Calculated properties

Formula & Space group & Method & CIE L* & CIELAB a* (+ red, − green) & Yellowness (b*) & C* \\
\hline
tetragonal Au1 C1 Ir1 Y2 & P4/mmm, tetragonal & DFT (r2SCAN) & 74 & 3 & 4 & 5 \\
La2IrPt3Al4 & P-4m2 & DFT (r2SCAN) & 78 & 0.00 & 3 & 3 \\